DFT results

We ran HSE06 on r²SCAN geometries on an ordered alloy with Ge on 1 of 8 Al sites in AlN (space group P63mc) (wurtzite structure, neutral Al7GeN8 cell of symmetry P3m1, in shear on (10-10) along [-12-10], other stresses relaxed) (remark: on a coarse k-mesh that may miss the band edges) and found that its HOMO–LUMO gap at the maximum r2SCAN stress (zero if the dopant introduces carriers) is 0.00 eV. When the aqueous conversion of [TiCl(OH)4(H2O)]⁻ (octahedral, singlet) to [TiOCl(OH)2(H2O)2]⁻ (octahedral, singlet) (reaction balanced with liquid water) is calculated with ωB97M-V/SMD//B3LYP-D4 with 12 explicit outer waters and a learned potential's vibrations (remark: not checked against measurements; unsure by about 10 kJ/mol), the standard Gibbs energy change at 25 °C is 3.0 kJ mol⁻¹. We ran r²SCAN on interstitial S diffusion in TiSi2 (space group Fddd) (in its equilibrium configuration S kicks out a host Si and occupies its site, at the rate-limiting transition state for 3D diffusion, S coordinated by 4 Si and 5 Ti, host Si displaced off-lattice) and found that its partial charge on sulfur from Bader analysis is -1.64 e and its QTAIM atomic basin volume of S is 17.7 Å^3. We ran transition-state theory on r²SCAN+rVV10 on the reaction N-H* + BuCCH → N-(BuCCH·H)* (BuCCH = 1-hexyne) on amorphous Si3N4 with surface densities of 4.3 NH2 and 4.3 NH per nm² (1.16 nm² supercell, gas pressure 10 Pa) (remark: this method missed its lab check on sticking probabilities; its edge-sharing tetrahedra may be unusually reactive; one patch of a glass that a learned potential made; the slab has a lower form; with estimated vibrations) and found that its base-10 logarithm of the per-site net rate in s⁻¹ at 150 °C, assuming no competing reactions is -13.9, its base-10 logarithm of the per-site net rate in s⁻¹ at 250 °C, assuming no competing reactions is -11.5, its base-10 logarithm of the per-site net rate in s⁻¹ at 350 °C, assuming no competing reactions is -9.9 and its base-10 logarithm of the per-site net rate in s⁻¹ at 450 °C, assuming no competing reactions is -8.7. When β-Ga2O3 (C2/m) with I on 2.78% of the O sites (1.6×10²¹ cm⁻³) (periodic array of neutral dopants, site beside 3 Ga (1 of them tetrahedral), at the undoped r2SCAN lattice, no spin-orbit coupling) is calculated with HSE06 on r²SCAN geometries (remark: not checked against measurements; forms that distort the whole host were lower), the calculated mean energy of the I p level in the gap (above the valence band edge) is 0.90 eV, the calculated bottom of the I p level in the gap (above the valence band edge) is 0.62 eV, the calculated top of the I p level in the gap (above the valence band edge) is 1.14 eV, the degree of filling of the iodine p level in the forbidden gap is 100 % and the share on I of the I p level in the gap is 43 %. We ran ωB97M-V//r²SCAN+rVV10 on WOCl4 adsorbed on the clean, buckled-dimer Ge(100)-p(2×2) surface (coverage 0.78 per nm², reacted: split into WOCl3 (on Ge) and Cl (on Ge), 1 W-Cl bond opened) (remark: the same calculation in r2SCAN+rVV10 missed its lab check; other products may be lower) and found that its reaction energy for chemisorption from the gas, with reaction at the surface (negative = exothermic) is -3.03 eV. We ran DFT-LDA on a 3-layer stack of WSe2 in AbA BcB CaC stacking (sites lettered from the bottom, anions in capitals, doped by two symmetric gates, carriers at 300 K, atoms held fixed, steps are vacuum above minus below, each extrapolated to the plane midway between the outermost atoms) (remark: the same calculation in r2SCAN+rVV10 missed its lab check) and found that its electrostatic potential step at ne = 3×10¹³ cm⁻² is -56.6 mV. We ran HSE on a H interstitial (H_i) in hafnon (HfSiO4) (remark: a lower state may be missing; the host's gap may be too narrow) and found that its (1+/1−) level relative to the valence band maximum is 4.74 eV and its (1+/1−) level's depth below the conduction band minimum is 2.47 eV. When the loss of one H atom from adsorbed NH3 to the Al/Co-terminated CoAl(110) surface, leaving NH2* and H* is calculated with RPBE//rev-vdW-DF2, the intrinsic activation energy of the surface step, from the adsorbed reactant is 1.08 eV and the TS energy vs. gas-phase reactant is 0.58 eV. When an unsupported 8-cation-layer Hf0.5Zr0.5O2 (112) slab cleaved from the tetragonal P42/nmc phase ((hkl) in the 3.6 × 3.6 × 5.2 Å cell setting, Hf/Zr ordered in alternate planes, in-plane εxx = εyy = +1.5%, no adsorbates) is calculated with one-shot HSE06 on r²SCAN+rVV10 orbitals and geometries (remark: not checked against measurements; it may have no barrier to the lower form; only metastable), the surface energy (mean of both faces, relative to the equally strained crystal) is 1.58 J m-2 and the E − E_bulk(monoclinic P21/c, unstrained) is 603.9 meV per cation. When Sn-doped rutile TiO2 (1 Sn replacing Ti in 16 formula units) (stress-free, space group Fmmm) is calculated with HSE06 on r²SCAN+rVV10 geometries (remark: not checked against measurements), the calculated band gap is 3.40 eV. When an O atom (neighbours Ga at 1.83 Å (which has 4 O), Zn at 1.93 Å (4 O), Zn at 2.02 Å (4 O), Zn at 2.19 Å (5 O)) in amorphous oxide with a metal composition of In:Ga:Zn = 2:3:1 (non-defective cell, melt-quench realization 2) is calculated with HSE06 ΔSCF on r²SCAN geometries (remark: not checked against measurements; a learned potential made the glass), the ΔBE(O 1s) relative to the O mean in the defect-free film is 0.65 eV. We ran transition-state theory on HSE06-D3(BJ)//r²SCAN+rVV10 on the reaction O-[C6H15Si]* + MoO2Cl2 → O-MoOCl2(O[C6H15Si])* at a full inhibitor layer of butyl(dimethylamino)dimethylsilane (bound by SiMe2(nBu)(NMe2) + H* → SiC6H15* + C2H7N; 2.1 per nm²), less one molecule per cell, on amorphous SiO2 with 4.1 OH/nm² (1.45 nm² supercell, gas pressure 10 Pa) (remark: not checked against measurements; an unconfirmed saddle; one patch of a glass that a learned potential made; the slab has a lower form; with estimated vibrations) and found that its log10 of the forward rate constant from the adsorbed state (s⁻¹) at 400 °C is 0.5. When self-trapped holes (a peroxide at charge +2) in amorphous InGaZnO4 (cooled at 270 K/ps) (mean over sites at the top of the valence band) is calculated with HSE06 (relaxed in HSE06) (remark: a learned potential made the glass; not checked against measurements, and a related check on crystals missed; the sites that gave a value needn't be typical), the (2+/1+) level's depth below the conduction band minimum is 1.66 eV and the (2+/1+) level relative to the valence band maximum is 0.92 eV. We ran harmonic transition-state theory on r²SCAN+rVV10//rev-vdW-DF2 on NH2NH* dissociation into NH2* and NH* on Mo(110) (remark: the same calculation in rev-vdW-DF2 missed its lab check on barriers) and found that its log10 of the rate constant of the forward reaction in s⁻¹ at 200 °C is 8.9, its log10 of the rate constant of the forward reaction in s⁻¹ at 300 °C is 9.8, its log10 of the rate constant of the forward reaction in s⁻¹ at 400 °C is 10.4 and its log10 of the reverse reaction rate per site in s⁻¹ at unit coverages and 300 °C is -13.2. We ran HSE06 on r²SCAN+rVV10 geometries on a 5-layer stack of H-MoTe2 in AbA BcB CaC AbA BcB stacking (stacking order: bottom → top, anions: uppercase) (remark: not checked against measurements) and found that its average electrostatic potential at the atoms of layer 2 relative to those of layer 1 (layers numbered from the bottom) is -43.7 mV, its average electrostatic potential at the atoms of layer 3 relative to those of layer 2 (layers numbered from the bottom) is -53.5 mV, its average electrostatic potential at the atoms of layer 4 relative to those of layer 3 (layers numbered from the bottom) is -53.7 mV and its average electrostatic potential at the atoms of layer 5 relative to those of layer 4 (layers numbered from the bottom) is -59.7 mV.